First-principles data

AgLi<sub>2</sub>Sr [Cmcm] was studied in r2SCAN, where its ΔE<sub>f</sub> equals -0.14 eV atom⁻¹.
Within r2SCAN+rVV10, Ge2H12B2N2 [P21/c] (remark: doubtful) is found to have a hole effective mass (harmonic mean over directions) of 2.413 m0.
Sr<sub>9</sub>Te<sub>2</sub>SeC<sub>9</sub> [P-62m] was studied in SevenNet-l3i5 (machine-learned potential) (remark: without LO-TO splitting), where its ω<sub>max</sub>(Γ) equals 1766 cm-1.
Within r2SCANh, Ga<sub>4</sub>CdSe<sub>7</sub> [C2/c] is found to have a calculated electronic band gap of 1.03 eV.
Within LDA, Ga<sub>2</sub>Pd<sub>4</sub>Mg<sub>3</sub> [P-3m1] (+1.2% biaxial strain in the (0001) plane) is found to have a density of states N(E) averaged over approximately E<sub>F</sub> ± 0.2 eV of 0.372 states/eV per atom.
Within PBEsol, SnCoIrSc [F-43m] is found to have a lowest optical phonon frequency at Γ (imaginary shown as negative) of 147.9 cm-1.
ZnCdSn<sub>2</sub>Se<sub>4</sub> [I-42m] was studied in rev-vdW-DF2, where its mean atomic volume equals 31.6 Å^3/atom.
GdLi2Au3 [P4/mmm] was studied in PBEsol, where its density of states N(E) averaged over approximately E<sub>F</sub> ± 0.2 eV equals 0.497 states/eV per atom, its spin polarization ratio near the Fermi energy equals -6.46 % and its maximum site-projected spin moment equals 6.827 μ_B.
Within HSE06, PbZr<sub>4</sub>SiN<sub>2</sub> [P2/m] is found to have a ΔE<sub>f</sub> of -1.06 eV atom⁻¹.
C<sub>4</sub>H<sub>8</sub>N<sub>10</sub>O<sub>8</sub> [P-1] (+3% biaxial strain in the (001) plane) was studied in rVV10 (remark: doubtful), where its average electron effective mass equals 5.61 m0.
Within r2SCAN+D3(BJ), C<sub>10</sub>H<sub>24</sub>Cu<sub>2</sub>N<sub>4</sub>O<sub>8</sub> [P-1] (at 2 GPa) (remark: not the ground state) is found to have a lowest optical phonon frequency at Γ (imaginary shown as negative) of 71.30 cm-1.
Within PBEsol, KHgTe [C2/m] (remark: without LO-TO splitting) is found to have an ω<sub>max</sub>(Γ) of 133 cm-1.
Within PBEsol, SnGa<sub>6</sub>Pd<sub>8</sub>Ge [R3] (+1% biaxial strain in the (0001) plane, other dimensions held) is found to have a density of states N(E) averaged over approximately E<sub>F</sub> ± 0.4 eV of 0.220 states/eV per atom, an energy difference ΔE with respect to the unstrained lattice of 2.852 meV atom⁻¹ and a mean in-plane normal stress in the tension-positive convention of 3.065 GPa.
Zn<sub>3</sub>HgCsAs<sub>3</sub> [Pmm2] was studied in r2SCAN, where its mean atomic volume equals 24.7 Å^3/atom.
VTiN<sub>2</sub> [R-3m] (+2.4% uniaxial strain along [11-20]) was studied in PBEsol, where its density of states N(E) averaged over approximately E<sub>F</sub> ± 0.2 eV equals 0.544 states/eV per atom, its mean carrier speed at the Fermi energy equals 4.601 10⁵ m/s, its energy difference ΔE with respect to the unstrained lattice equals 7.052 meV atom⁻¹ and its uniaxial stress (+ tensile, − compressive) equals 10.31 GPa.
GaCa<sub>2</sub>CuTe<sub>4</sub> [I-42m] was studied in M06-2X, where its calculated smallest direct gap equals 4.065 eV.